Nb2Cr3Al (R-3m) by DFT-r2SCAN (remark: metallic, and in good metals electrons carry most of the heat) => electronic heat conductivity λe at 300 K by the Wiedemann–Franz–Lorenz law 39 W/m·K, B/G 2.28, speed of longitudinal sound waves 6.86 km s⁻¹, transverse wave speed cT 3.61 km s⁻¹, vm 4.04 km s⁻¹, θD 497 K, minimum lattice contribution to the thermal conductivity 1.3 W/m·K
VIr7 (Fm-3m) by DFT-r2SCAN (remark: metallic, and in good metals electrons carry most of the heat) => electronic heat conductivity λe at 300 K by the Wiedemann–Franz–Lorenz law 81 W/m·K, B/G 1.49, speed of longitudinal sound waves 5.72 km s⁻¹, transverse wave speed cT 3.40 km s⁻¹, vm 3.77 km s⁻¹, θD 465 K, minimum lattice contribution to the thermal conductivity 1.2 W/m·K